{"formula": "amorphous InGaZnO4", "case": "O atom (bonded to 2 In and 1 Ga; 3.86 Å from the defect) at interstitial H (charge +1; as a hydroxyl; nearest metals In at 2.3 Å, Ga at 2.4 Å, In at 2.5 Å, Ga at 2.6 Å and Ga at 2.9 Å)", "xc": "DFT-r2SCAN", "remark": "such values missed their lab check; a learned potential made the glass", "oxygen-17 quadrupolar coupling C_Q [MHz]": 5.01, "asymmetry parameter of the nuclear quadrupole interaction": 0.71}